First-principles data

crystal, space group, method, heat of formation [eV per atom]
SnP2S6, R3, r2SCAN+rVV10, -0.4
copper platinum oxide (CuPtO2), Pmna, r2SCAN+U, -0.7
Li2AgTaTe4, P-42m, DFT (r2SCAN), -0.6
LuSbS3, Pnma, r2SCAN+rVV10, -1.3
In2Sn2Te3, R-3m, vdW-DF-cx, -0.2
LaY2Mg intermetallic, R-3m, DFT (r2SCAN), 0.0
AlSiO2N, Pca2_1, DFT (r2SCAN), -2.5
Ca3MgGeN4, Pnna, DFT (r2SCAN), -0.9
Sc4GeS3, R-3m, DFT (r2SCAN), -1.8
LiZnTiWO6, R3, r2SCAN+rVV10, -2.5
Mg4Se3S, P-43m, DFT (r2SCAN), -1.5
ScTaNbO2N3, Cmc2_1, DFT (r2SCAN), -2.2
Ti4NbN3, P63/mmc, DFT (r2SCAN), -1.5
Y2AsBr2, P63/mmc, vdW-DF3-opt2, -1.7
Mg2SbN, P63/mmc, DFT (r2SCAN), -0.7
scandium titanium boride (ScTiB4), Pmmm, DFT (r2SCAN), -1.0
Cs2RbGaOS2, P2_1/c, DFT (r2SCAN), -1.5
gallium tin niobium oxide (GaSnNbO6), P-42_1m, hybrid DFT (HSE06), -2.1
lithium strontium titanium sulfide (Li2SrTiS4), I-42m, DFT (r2SCAN), -1.7
scandium zirconium nitride (Sc20Zr7N26), Fm-3m, DFT (r2SCAN), -2.1
lutetium titanium tantalum oxide (LuTiTaO6), P2_1/c, hybrid DFT (HSE06), -3.3
BeSiS3, C2221, r2SCAN+rVV10, -0.9
YAsS, Pnma, DFT (r2SCAN), -1.7
SmBiV2W2O12, Pc, r2SCAN+U, -2.5
bismuth cadmium oxide (Bi2CdO4), P4_2/mbc, DFT (r2SCAN), -1.2
calcium palladium silicide (Ca6PdSi2), P-62m, r2SCAN+rVV10, -0.4
SrPb3O, P4/nmm, DFT (r2SCAN), -1.1
RbAuGe2Cl6, Pa-3, DFT (r2SCAN), -1.2
Bi2Ti2O7 (bismuth pyrotitanate), P4_12_12, r2SCAN+rVV10, -2.5
KMg2ScSe2S2, P-3m1, DFT (r2SCAN), -1.7
rubidium magnesium titanium bromide (Rb3MgTiBr9), P6_3, DFT (r2SCAN), -1.7
MgInSbSe, Pmn2_1, r2SCAN+rVV10, -0.7